Computed values

Compound & System & Theory & Remark & Result \\
\hline
gaseous Nb(SH)5 & name: pentakis(sulfanyl)niobium & CCSD(T)//ωB97X-D3(BJ) & not checked against measurements & vertical ionization energy 9.05 eV; adiabatic ionization energy (the cation is rearranged) 8.48 eV; vertical electron affinity 2.16 eV; adiabatic electron affinity 2.99 eV; anion vertical detachment energy 3.32 eV \\
gaseous CrO2(NMe2)2 & name: bis(dimethylamido)dioxochromium & B2GP-PLYP-D3(BJ)//ωB97X-D3(BJ) & not checked against measurements; the double hybrid and the other functionals disagree & vertical ionization energy 10.46 eV; adiabatic ionization energy 9.77 eV; vertical electron affinity -0.38 eV; adiabatic electron affinity 0.64 eV; anion vertical detachment energy 0.86 eV \\
gaseous Fe(CO)4(N2) & name: tetracarbonyl(dinitrogen)iron & PBE0-D3(BJ)//ωB97X-D3(BJ) & not checked against measurements; the double hybrid and the other functionals disagree & vertical ionization energy 8.15 eV; adiabatic ionization energy 7.30 eV; vertical electron affinity 0.45 eV; adiabatic electron affinity (the anion is in loosely held pieces) 1.78 eV \\
gaseous YCl2(NHtBu) & name: (tert-butylamido)dichloroyttrium & r2SCAN-D4//ωB97X-D3(BJ) & not checked against measurements & vertical ionization energy 8.57 eV; adiabatic ionization energy (the cation is rearranged) 7.82 eV; vertical electron affinity 0.98 eV; adiabatic electron affinity 1.07 eV; anion vertical detachment energy 1.39 eV \\
gaseous Mo(C2Me2)(CO)5 & name: (2-butyne)pentacarbonylmolybdenum & PBE0-D3(BJ)//ωB97X-D3(BJ) & not checked against measurements & vertical ionization energy 7.56 eV; adiabatic ionization energy 7.22 eV; adiabatic electron affinity (the anion is in loosely held pieces) 1.01 eV; anion vertical detachment energy (the anion is in loosely held pieces) 1.88 eV \\
gaseous SiMe3(NHtBu) & name: (tert-butylamino)trimethylsilane & CCSD(T)//ωB97X-D3(BJ) & not checked against measurements & vertical ionization energy 8.40 eV; adiabatic ionization energy 7.95 eV \\
gaseous NbHEt4 & name: tetraethylhydridoniobium & PBE0-D3(BJ)//ωB97X-D3(BJ) & not checked against measurements & vertical ionization energy 8.16 eV; adiabatic ionization energy (the cation is rearranged) 5.62 eV; vertical electron affinity 0.06 eV; adiabatic electron affinity 0.83 eV; anion vertical detachment energy 1.20 eV \\
gaseous ScCl3(PMe3) & name: trichloro(trimethylphosphine)scandium & PBE0-D3(BJ)//ωB97X-D3(BJ) & not checked against measurements & vertical ionization energy 9.78 eV; adiabatic ionization energy 8.71 eV; vertical electron affinity 0.15 eV; adiabatic electron affinity 0.74 eV; anion vertical detachment energy 1.31 eV \\
gaseous BMe2(dmp) & name: (3-dimethylaminopropyl)dimethylborane & ωB97M-V//ωB97X-D3(BJ) & not checked against measurements & vertical ionization energy 9.08 eV; adiabatic ionization energy 7.81 eV \\
gaseous PdCl2(tmeda) & name: dichloro(tetramethylethylenediamine)palladium & r2SCAN-D4//ωB97X-D3(BJ) & not checked against measurements & vertical ionization energy 7.78 eV; adiabatic ionization energy 7.89 eV; vertical electron affinity 0.41 eV; adiabatic electron affinity 1.14 eV; anion vertical detachment energy 1.98 eV \\
gaseous GaF3(NCMe) & name: (acetonitrile)trifluorogallium & CCSD(T)//ωB97X-D3(BJ) & not checked against measurements & vertical ionization energy 13.48 eV; adiabatic ionization energy 12.16 eV; adiabatic electron affinity 1.08 eV; anion vertical detachment energy 2.73 eV \\
gaseous RhCp(OH2) & name: aqua(cyclopentadienyl)rhodium & CCSD(T)//ωB97X-D3(BJ) & not checked against measurements & vertical ionization energy 6.09 eV; adiabatic ionization energy 5.77 eV; vertical electron affinity 0.23 eV; adiabatic electron affinity (the anion is in loosely held pieces) 0.51 eV; anion vertical detachment energy (the anion is in loosely held pieces) 1.15 eV \\
gaseous LaCl2(OSiMe3) & name: dichloro(trimethylsiloxo)lanthanum & B2GP-PLYP-D3(BJ)//ωB97X-D3(BJ) & not checked against measurements & vertical ionization energy 10.09 eV; adiabatic ionization energy 8.91 eV; vertical electron affinity 1.06 eV; adiabatic electron affinity 1.18 eV; anion vertical detachment energy 1.33 eV \\
gaseous WClBr4 & name: tetrabromochlorotungsten & ωB97M-V//ωB97X-D3(BJ) & not checked against measurements; unsure, as CCSD(T) disagrees & vertical ionization energy 8.74 eV \\
gaseous SiCl3(hmds) & name: (bis(trimethylsilyl)amino)trichlorosilane & ωB97M-V//ωB97X-D3(BJ) & not checked against measurements & vertical ionization energy 9.38 eV; adiabatic ionization energy 8.78 eV; adiabatic electron affinity 0.37 eV; anion vertical detachment energy 2.60 eV \\
gaseous CrO2H(NMe2) & name: (dimethylamido)hydridodioxochromium & B2GP-PLYP-D3(BJ)//ωB97X-D3(BJ) & not checked against measurements & vertical ionization energy 10.07 eV \\
gaseous MnH(CO)3 & name: tricarbonylhydridomanganese & r2SCAN-D4//ωB97X-D3(BJ) & not checked against measurements; a ground state's spin is unsure; this method's vertical and adiabatic electronic energies are in an impossible order, so at least one is poor & vertical ionization energy 7.99 eV; adiabatic ionization energy 8.10 eV \\
gaseous Nb(O)Et3 & name: triethyloxoniobium & B2GP-PLYP-D3(BJ)//ωB97X-D3(BJ) & not checked against measurements & vertical ionization energy 9.15 eV; adiabatic ionization energy (the cation is rearranged) 7.84 eV; vertical electron affinity -0.14 eV; adiabatic electron affinity 0.51 eV; anion vertical detachment energy 0.93 eV \\
gaseous GeH3(hmds) & name: (bis(trimethylsilyl)amino)germane & ωB97M-V//ωB97X-D3(BJ) & not checked against measurements & vertical ionization energy 8.61 eV; adiabatic ionization energy 8.06 eV \\
gaseous MgH(NEt2) & name: (diethylamido)hydridomagnesium & PBE0-D3(BJ)//ωB97X-D3(BJ) & not checked against measurements & vertical ionization energy 7.23 eV; adiabatic ionization energy 6.98 eV \\
gaseous Pt(MeCp)HMe2 & name: hydridodimethyl(methylcyclopentadienyl)platinum & ωB97M-V//ωB97X-D3(BJ) & not checked against measurements & vertical ionization energy 8.08 eV; adiabatic ionization energy (the cation is rearranged) 7.07 eV; adiabatic electron affinity (the anion is rearranged) 0.11 eV; anion vertical detachment energy (the anion is rearranged) 2.11 eV \\
gaseous HfCl3(hmds) & name: (bis(trimethylsilyl)amido)trichlorohafnium & PBE0-D3(BJ)//ωB97X-D3(BJ) & not checked against measurements & vertical ionization energy 9.01 eV; adiabatic ionization energy 8.54 eV; vertical electron affinity 0.21 eV; adiabatic electron affinity 0.87 eV; anion vertical detachment energy 1.86 eV \\
gaseous SnCl3(OMe) & name: trichloro(methoxo)tin & CCSD(T)//ωB97X-D3(BJ) & not checked against measurements & vertical ionization energy 11.02 eV; adiabatic ionization energy 10.15 eV; vertical electron affinity 0.87 eV; adiabatic electron affinity 2.14 eV; anion vertical detachment energy 3.39 eV \\
gaseous TeCl(OtBu) & name: (tert-butoxo)chlorotellurium & r2SCAN-D4//ωB97X-D3(BJ) & not checked against measurements & vertical ionization energy 7.99 eV; adiabatic ionization energy 7.88 eV; vertical electron affinity 0.43 eV; adiabatic electron affinity 2.04 eV; anion vertical detachment energy 3.03 eV \\
gaseous AuCl(PF3) & name: chloro(trifluorophosphine)gold & CCSD(T)//ωB97X-D3(BJ) & not checked against measurements & vertical ionization energy 10.40 eV; adiabatic ionization energy 10.25 eV; vertical electron affinity 0.25 eV; adiabatic electron affinity 0.89 eV; anion vertical detachment energy 3.80 eV \\
gaseous RuH(hfac)(CO)2 & name: dicarbonyl(hexafluoroacetylacetonato)hydridoruthenium & ωB97M-V//ωB97X-D3(BJ) & not checked against measurements & vertical ionization energy 9.43 eV; adiabatic ionization energy 8.94 eV; vertical electron affinity 1.36 eV; adiabatic electron affinity 1.83 eV; anion vertical detachment energy 2.25 eV \\
gaseous TeCl(NHtBu) & name: (tert-butylamido)chlorotellurium & PBE0-D3(BJ)//ωB97X-D3(BJ) & not checked against measurements & vertical ionization energy 8.10 eV; vertical electron affinity 0.18 eV; adiabatic electron affinity 1.47 eV; anion vertical detachment energy 2.82 eV \\
gaseous As(OH)(OiPr)2 & name: hydroxydiisopropoxyarsine & r2SCAN-D4//ωB97X-D3(BJ) & not checked against measurements & vertical ionization energy 9.11 eV; adiabatic ionization energy 8.55 eV; adiabatic electron affinity (the anion is in loosely held pieces) 0.52 eV; anion vertical detachment energy (the anion is in loosely held pieces) 1.80 eV \\
gaseous Se(NEtMe)2 & name: bis(ethylmethylamido)selenium & r2SCAN-D4//ωB97X-D3(BJ) & not checked against measurements & vertical ionization energy 7.43 eV; adiabatic electron affinity (the anion is in loosely held pieces) 0.33 eV; anion vertical detachment energy (the anion is in loosely held pieces) 2.04 eV \\
gaseous CrOCl4 & name: tetrachlorooxochromium & r2SCAN-D4//ωB97X-D3(BJ) & not checked against measurements & vertical ionization energy 10.36 eV \\
gaseous Cr(OAc)3 & name: tris(acetato)chromium & r2SCAN-D4//ωB97X-D3(BJ) & not checked against measurements & vertical ionization energy 8.88 eV; adiabatic ionization energy 8.25 eV; adiabatic electron affinity 0.91 eV; anion vertical detachment energy 2.74 eV \\
gaseous Sn(OH)(iPr-amd) & name: (N,N'-diisopropylacetamidinato)(hydroxo)tin & r2SCAN-D4//ωB97X-D3(BJ) & not checked against measurements & vertical ionization energy 7.46 eV; adiabatic ionization energy 7.04 eV \\